{"formula": "InSb-I", "case": "point defect H(i)", "xc": "HSE06", "transition level above valence band (+1/0) [eV]": 0.36, "transition level below conduction band (+1/0) [eV]": 0.00}
{"formula": "Si-I", "case": "point defect Se(Si)", "xc": "r²SCAN with HSE06 band edges", "remark": "further charges may be stable", "unpaired electrons (charge +2)": 0.00, "unpaired electrons (charge +1)": 1, "unpaired electrons (charge 0)": 0.00}
{"formula": "HfSiO4", "sg": "I41/amd", "case": "La on Hf's site next to P on Si's site", "xc": "PBE0", "transition level above valence band (+1/0) [eV]": 0.42, "transition level above valence band (0/-2) [eV]": 6.33}
{"formula": "Hf2CN", "sg": "R-3m", "case": "(10-14) facet, top layer Hf2CN, then Hf2CN", "xc": "r²SCAN", "surface energy [J/m²]": 1.74}